* half-Heusler TiPdSn (space group F-43m, #216): GGA-PBEsol formation energy -0.63 eV/atom
* N1 Sc1 Sn1 Ti1 (space group P-6m2, #187): SevenNet-0 (machine-learned potential) formation energy -1.20 eV/atom